Computed values

* Au2CdSiS3Te [Cm]: HSE06 enthalpy of formation -0.32 eV per atom
* CaNiGeSi2 [I4mm]: mBEEF enthalpy of formation -0.40 eV per atom